First-principles data

RPBE ΔSCF on r2SCAN+rVV10 geometries gives a C atom (in C8H10ORu; bonded to 2 H, C and Ru) of reacted RuCpEt(CO)2 (split into C8H10ORu (on Ru) and CO (on Ru)) on adsorbate-free Ru(0001) (coverage = 0.99/nm2) (remark: not checked against measurements; other products may be lower) a core-level C 1s binding-energy shift (relative to C bonded to 2 H, C and Ru in gaseous RuCpEt(CO)2, after adding the adsorbate-free surface's work function) of -1.17 eV. HSE06 ΔSCF on r2SCAN+rVV10 geometries predicts that a C atom (in C8H22HfN3; bonded to 2 H, N and C; one of 4 alike) of the adsorbed product of the step O-Hf(NEt2)3* + NH3 → O-Hf(NH2)(NEt2)2* + HNEt2 (earlier: Hf(NEt2)4 binds at O-H and loses NEt2 as HNEt2) on (101) surface of α-cristobalite SiO₂ with a single-silanol density of 4.9 nm⁻² (coverage = 0.61/nm2) (remark: not checked against measurements; the product may have lower forms) has a core-level C 1s binding-energy shift (relative to C bonded to 2 H, N and C in gaseous Hf(NEt2)4) of 0.13 eV.